Computed values

When CGe8Si3 (P3m1) is calculated with MS1 (remark: doubtful: it includes the strain energy of another functional's geometry), the enthalpy of formation is 0.27 eV per atom.
When monoclinic Ag5Te2Se (C2/c, #15) is calculated with DFT-PBEsol, the enthalpy of formation is 0.03 eV per atom.
When tetragonal AgAu2Sc3 (P4/mmm, #123) is calculated with MACE-MPA-0 (machine-learned potential), the lowest zone-center optical phonon frequency (negative if imaginary) is 47.10 cm⁻¹.
When Pd2TeSe3 (Pc) (-1.5% biaxial strain in the (010) plane) is calculated with rev-vdW-DF2, the cell volume per atom is 21.0 Å3/atom.
When orthorhombic Pd3Pt2CoMn2 (Amm2, #38) (under an applied pressure of 10 GPa) is calculated with DFT-PBEsol, the calculated energy band gap is 0.00 eV.
We ran optPBE-vdW on orthorhombic Ni5Mg (Cmmm, #65) and found that its density of states N(E) averaged over approximately E_F ± 0.2 eV is 1.248 states/eV per atom, its spin polarization ratio near the Fermi energy is -59.16 % and its maximum spin magnetic moment on a single atom is 0.405 μ_B.
We ran PET-OMAD-S (machine-learned potential) on hexagonal In2Mo2C (P6_3/mmc, #194) and found that its lowest zone-center optical phonon frequency (negative if imaginary) is 21.22 cm⁻¹.
We ran DFT-PBEsol on MnWN2 (P63/mmc) and found that its cell volume per atom is 9.2 Å3/atom.
When tetragonal ZnAg3Y4 (P4/mmm, #123) is calculated with mTASK, the density of states N(E) averaged over approximately E_F ± 0.2 eV is 0.521 states/eV per atom.
When hexagonal YHCl2 (P6_3/mmc, #194) ([1-100] axis strained uniaxially by +0.5%) is calculated with DD-RSH-CAM, the calculated E_g^dir is 6.598 eV.
We ran DFT (LDA) on rhombohedral NiCo (R-3m, #166) and found that its net magnetization is 1.10 μB per atom. Measurements on Co0.5Ni0.5 (alloy, fcc, Fm-3m) find a saturation moment per atom of 1.173 μB (298 K).
When orthorhombic Cu3Co4Fe (Pmmm, #47) is calculated with DFT (LDA) (remark: doubtful: it includes the strain energy of another functional's geometry), the enthalpy of formation is 0.15 eV per atom.
When orthorhombic Au2GeO3 (Imm2, #44) is calculated with r²SCAN+D3(BJ)-ATM, the density of states N(E) averaged over approximately E_F ± 0.2 eV is 0.077 states/eV per atom.
We ran rev-vdW-DF2 on monoclinic SnTaTiS6 (Cm, #8) (at the lattice parameters of HfTaSnS6) and found that its density of states N(E) averaged over approximately E_F ± 0.2 eV is 0.315 states/eV per atom.
We ran WC on orthorhombic PtCu5TaTi (Pmm2, #25) and found that its calculated energy band gap is 0.00 eV.
We ran WC on trigonal Bi3Al2Ga (P3m1, #156) and found that its enthalpy of formation is 0.09 eV per atom.
When hexagonal Ir3PtGe2 (P-6m2, #187) is calculated with DFT (r2SCAN), the cell volume per atom is 14.6 Å3/atom.
We ran hybrid DFT (HSE06) on monoclinic CrZn2O4 (C2/c, #15) (at the lattice parameters of Zn2WO4) and found that its net magnetization is 0.29 μB per atom.
When monoclinic Pb3S2Br2 (C2/m, #12) is calculated with MS1, the orientationally averaged effective hole mass (harmonic average) is 0.398 mₑ.
We ran PBEsol+D3 on trigonal SnCdCl6 (P312, #149) and found that its G_H is 17.26 GPa, its VRH-averaged elastic modulus E is 45.68 GPa, its elastic modulus C11 is 64.91 GPa, its elastic modulus C12 is 31.09 GPa and its elastic modulus C13 is 32.29 GPa.
We ran HSE06+D3(BJ) on orthorhombic ZnLiCl3 (Cmc2_1, #36) (remark: doubtful: it includes the strain energy of another functional's geometry) and found that its enthalpy of formation is -1.61 eV per atom.
When Pb2ScO3F (P4/nmm) is calculated with hybrid DFT (HSE06) (remark: doubtful: two programs disagree under PBEsol), the lattice parameter c is 13.09 Å and the mean radius of the first coordination shell around the lead site is 2.544 Å.
We ran DFT-PBEsol on hexagonal AuZnSb (P6_3mc, #186) (biaxially strained by +3% in the (0001) plane, cell otherwise fixed) (remark: doubtful) and found that its energy difference ΔE with respect to the unstrained lattice is 7.319 meV/atom.
We ran HLE16 on Ga6P4SbAs (C222) (remark: doubtful) and found that its average high-frequency dielectric constant is 9.635 and its static refractive index n(0) averaged over directions is 3.104.